clean (110) surface of molybdenum in comparison with amorphous TiO₂ bearing 4.1 OH per square nanometer, initial uptake of bis(tert-butylimido)bis(dimethylamido)molybdenum with no inhibitor, precursor partial pressure 10 Pa; transition-state theory on rev-vdW-DF2//r²SCAN+rVV10 (no better than guessing on published processes) (remark: this method missed its lab check on sticking probabilities; first steps on ideal surfaces, not a film's selectivity; one patch of a glass that a learned potential made; this approach missed its lab check on selectivity; uptake on Mo(110) may be too high); log10[uptake rate on Mo(110) / uptake rate on TiO₂] at 150 °C 0.0; log10[uptake rate on Mo(110) / uptake rate on TiO₂] at 250 °C 0.7